DFT results

[DFT-PBEsol] Bi1 Sb3 Se6, free-standing 2D crystal, biaxial in-plane strain ε = +0.75%: nearest-neighbor distance averaged over all atoms = 2.809 angstrom, geometric thickness (center to center of the outermost atoms) = 6.846 angstrom, shortest Sb–neighbor distance in the first coordination shell = 2.723 angstrom, longest Sb–X distance (X = first-shell neighbor) = 3.053 angstrom
[DFT-PBE] GeSi2O6 (C2), +2.4% biaxial strain in the (001) plane, other dimensions held: nearest-neighbor distance averaged over all atoms = 1.646 angstrom, shortest Ge–neighbor distance in the first coordination shell = 1.754 angstrom, longest Ge–X distance (X = first-shell neighbor) = 1.755 angstrom
[DFT-PBEsol] TaNb2C3 (Amm2), on the lattice of TaNb2N3: nearest-neighbor distance averaged over all atoms = 2.214 angstrom, average nearest-neighbor distance at the 6-coordinate C site = 2.216 angstrom
[DFT-PBEsol] CdZn5O6 (Cm), +1.6% uniaxial strain along [001], other dimensions held: nearest-neighbor distance averaged over all atoms = 1.997 angstrom, shortest O–neighbor distance in the first coordination shell = 1.956 angstrom, longest O–X distance (X = first-shell neighbor) = 2.186 angstrom